hydroxylated hexagonal La2O3(0001), with 10.0 OH per nm², C atom (in C6H16HfN2; bonded to 3 H and N; one of 2 alike) of the adsorbed product of the step O-H* + O-Hf(NEtMe)3* → (O)2Hf(NEtMe)2* + HNEtMe (earlier: Hf(NEtMe)4 binds at O-H and loses NEtMe as HNEtMe), coverage 0.83 per nm² | r2SCAN on r2SCAN+rVV10 geometries (remark: one of several forms of this termination; the surface is metastable, as it has a lower form; the product may have lower forms) | Bader charge of C (ground state): 0.34 e | range of the initial-state C 1s shifts over the like atoms (highest less lowest): 0.25 eV
0.25 ML O(fcc)/Ir(111)-(2×2), Si atom (in CH3Cl2Si; bonded to C and 2 Cl, and to O of the surface) of reacted SiMeCl3 (split into CH3Cl2Si (on Ir and O) and Cl (on Ir)), surface concentration Γ = 0.98 nm⁻² | RPBE ΔSCF on r2SCAN+rVV10 geometries (remark: its lab check passed, but had no case like this; other products may be lower) | core-level Si 2p3/2 binding energy (from the Fermi level, calibrated to one measured line): 101.34 eV